Simulation summary

* diamond cubic silicon [Fd$\bar{3}$m, #227], Al$_\text{i}$ defect: HSE06 hybrid DFT (remark: a further charge may be stable; a lower state may be missing; this method missed its lab check) lowest stable charge state q 0.00 e
* beta-silicon nitride, V$_\text{Si}$ defect, charge -3, spin 1/2, about Cs symmetry, nucleus: N with 2 Si at 1.66 Å, 2.64 Å from the atom with the most spin: r2SCAN on HSE06 geometries ¹⁴N NQCC -1.75 MHz, net spin within the atom's Voronoi cell 0.148 electrons
* short-circuited SrNbO$_{3}$/PbZr$_{0.5}$Ti$_{0.5}$O$_{3}$/SrNbO$_{3}$ (001) capacitor with a tetragonal P4mm film and SrO-terminated electrodes, 17 cation planes thick, ending in (Zr,Ti)O2, ordered alloy, cubic perovskite SrNbO3 strained to fit the film, abrupt single-domain model, planes counted from the interface that the polarization points away from: r2SCAN+rVV10 (remark: not checked against measurements) polar cation–anion off-centring along the film normal in cation layer 13 0.30 Å, polar cation–anion off-centring along the film normal in cation layer 14 0.39 Å, polar cation–anion off-centring along the film normal in cation layer 15 0.24 Å, polar cation–anion off-centring along the film normal in cation layer 16 0.25 Å, polar cation–anion off-centring along the film normal in cation layer 17 0.04 Å
* reaction of adsorbed cyclo[CCH(O)CH$_{2}$CH$_{2}$CCHCH$_{2}$CH$_{2}$] with adsorbed O to adsorbed cyclo[CCH(O)CH$_{2}$CH$_{2}$CCHCH$_{2}$CH] and OH on Ru(0001): rev-vdW-DF2 (remark: this method missed its lab check) barrier height from the separately adsorbed reactants 1.32 eV
* a single Cu adatom on bare wurtzite ZnO(10-10): rev-vdW-DF2 (remark: the same calculation in r2SCAN+rVV10 missed its lab check on barriers) hopping diffusion barrier E$_{hop}$ along the lowest-barrier direction 0.272 eV, second-lowest directional hopping barrier for surface diffusion 0.841 eV
* single W atom on freestanding graphene with a V3 defect: HSE06+rVV10 on r2SCAN+rVV10 geometries (remark: the same calculation in r2SCAN+rVV10 missed its lab check; may not be converged) ΔE$_{TS}$ for atom permeation, referenced to the gas-phase atom -9.71 eV, saddle-point energy for permeation through the sheet, relative to an adatom on the pristine sheet -9.16 eV
* Cu$_{2}$O(100) with bridging OH at an areal density of 5.6/nm², standing in for copper's native oxide, reaction AlMe3 → C3H8Al* + H* (by C-H scission; AlMe3 = trimethylaluminium), 1.43 nm² supercell: r2SCAN+rVV10 (remark: this method missed its lab check on barriers; a lower path may exist) activation energy from the adsorbed state 1.33 eV, energy of the transition state with respect to the separated reactants -0.11 eV
* Si2N2O [Cmc21], C on N's site next to a vacancy of O, charge +2, spin 1/2, about C1 symmetry, nucleus: Si with 1 O at 1.62 Å, 2 N at 1.72 Å and 1 C at 1.81 Å, 1.81 Å from the atom with the most spin: DD-PBE0 on HSE06 geometries (remark: the isotropic part lacks core polarization) isotropic hyperfine constant a(²⁹Si) 36.9 MHz, anisotropic ²⁹Si hyperfine constant b (A∥ = a + 2b) -1.04 MHz
* InGaZnO$_{4}$ in a low-density amorphous state at 5.24 g/cm³, In atom (with a share of the trapped electrons; neighbours O at 2.13, 2.15 and 2.17 Å; nearest metal Zn at 2.71 Å; 2.02 Å from the defect) at an O vacancy holding one H (charge -1; as H on metal; the missing O was bonded to 2 In, 1 Ga and 1 Zn; nearest metals Zn at 1.8 Å, Ga at 1.9 Å, In at 2.0 Å, In at 2.6 Å and In at 3.8 Å): r2SCAN meta-GGA (remark: not checked against measurements; a learned potential made the glass; it may ionize in a larger cell; metals trap two of the electrons, and in HSE06 such forms are almost never as stable as charge +1; without the cell's charged background, about 0.2 eV higher per unit of positive charge; with the core hole its sign may differ) initial-state In 1s core-level binding energy shift relative to the In average in the defect-free film -0.11 eV, initial-state In 1s core-level shift (CLS) from the same atom's binding energy in the pristine structure -0.45 eV
* 78.6°/[110] asymmetric tilt boundary joining the (0 0 1) plane of one grain to the ($\bar{7}$ 7 2) plane of the other in CsCl-type RuAl: r2SCAN meta-GGA (remark: not checked against measurements) E$_{GB}$ 1.69 J m-2
* an adlayer of (CH3)3CN on Si-terminated tetragonal MoSi2(112), 1.65 nm² cell: RPBE//rev-vdW-DF2 (remark: not checked against measurements) adsorbate formation energy, averaged over all adsorbates at 0.6/nm², with respect to CH$_{4}$(g), NH$_{3}$(g) and H$_{2}$(g) 3.60 eV, adsorbate formation energy, averaged over all adsorbates at 1.2/nm², with respect to CH$_{4}$(g), NH$_{3}$(g) and H$_{2}$(g) 3.64 eV, adsorbate formation energy, averaged over all adsorbates at 1.8/nm², with respect to CH$_{4}$(g), NH$_{3}$(g) and H$_{2}$(g) 3.74 eV, adsorbate formation energy, averaged over all adsorbates at 2.4/nm², with respect to CH$_{4}$(g), NH$_{3}$(g) and H$_{2}$(g) 3.80 eV, adsorbate formation energy, averaged over all adsorbates at 3.0/nm², with respect to CH$_{4}$(g), NH$_{3}$(g) and H$_{2}$(g) 4.20 eV, adsorbate formation energy, averaged over all adsorbates at 3.6/nm², with respect to CH$_{4}$(g), NH$_{3}$(g) and H$_{2}$(g) 4.53 eV
* the third transition state in the aqueous cleavage of the Hf-O bond of Hf(OH)3-OTi(OH)3 (a cluster model of doped or mixed HfO2) by HCl, 3 further explicit waters, etchant at 1 mol/L, its parts already together, a path on which the metal first binds the new group; at this point: Hf-O breaks: ωB97M-V/SMD//B3LYP-D4 bond order (Wiberg) of the Hf–O linkage to the departing fragment 0.06, net atomic charge of the hafnium centre from intrinsic atomic orbitals 1.71 e, leaving O atom charge (IAO) -0.79 e
* aqueous-phase [Y(OH)$_{3}$(H$_{2}$O)$_{4}$], capped octahedral, singlet: ωB97M-V/SMD//B3LYP-D4 with no outer waters Y partial atomic charge (IAO) 1.37 e, mean net charge per inner-sphere water molecule in the intrinsic atomic orbital basis 0.12 e, mean IAO partial charge on the OH ligands -0.62 e, partial charge on the most positive H atom from intrinsic atomic orbital analysis 0.427 e
* t-ZrO$_{2}$:Lu (P42/nmc) with 6.25% Lu on the cation sublattice and 1.56% charge-compensating V_O on the O sublattice, σ = 0, single SQS configuration, Zr$_{30}$Lu$_{2}$O$_{63}$: DFT (PBEsol) (remark: the same calculation in r2SCAN+rVV10 missed its lab check) average low-frequency dielectric constant at constant strain 43.6, smallest principal component of the clamped static dielectric tensor 22.0, intermediate principal component of the static permittivity tensor (clamped) 53.8, highest principal static relative permittivity at constant strain 55.0
* epitaxial two-monolayer Cu film constrained to the in-plane lattice of its Rh(111) substrate: DFT (PBEsol) (remark: the added element's arrangement is assumed) E$_{d}$ − E$_{F}$ (outermost-layer Cu atoms) -2.29 eV
* free-standing fluorite (Fm-3m) CeO$_{2}$(110) slab with 7 cation layers, clean surface: HSE06 on r2SCAN+rVV10 geometries (remark: this method missed its lab check; the k-mesh can miss a band edge) ionisation energy from the bulk band edge (mean of both faces) 6.11 eV